gaseous RuCl4, name: ruthenium tetrachloride; PBE0-D3(BJ)//ωB97X-D3(BJ) (remark: a ground state's spin is unsure); electronic energy of the quintet relative to the singlet 0.08 eV; ΔE(singlet → triplet) excluding zero-point energy 0.22 eV
gaseous FeBr2(CO)4, name: dibromotetracarbonyliron; PBE0-D3(BJ)//ωB97X-D3(BJ); electronic energy of the quintet relative to the singlet 0.91 eV
gaseous Mo(CO)(NO)⁻, singlet, anion of: carbonyl(nitrosyl)molybdenum; B2GP-PLYP-D3(BJ)//ωB97X-D3(BJ); electronic energy of the quintet relative to the singlet 1.19 eV
gaseous MnBr(CO)3, name: bromotricarbonylmanganese; PBE0-D3(BJ)//ωB97X-D3(BJ); electronic energy of the quintet relative to the singlet 0.25 eV; ΔE(singlet → triplet) excluding zero-point energy 0.37 eV
gaseous FeCl(CO)4⁺, singlet, cation of: tetracarbonylchloroiron; ωB97M-V//ωB97X-D3(BJ) (remark: a ground state's spin is unsure); electronic energy of the quintet relative to the singlet 0.03 eV; ΔE(singlet → triplet) excluding zero-point energy 0.24 eV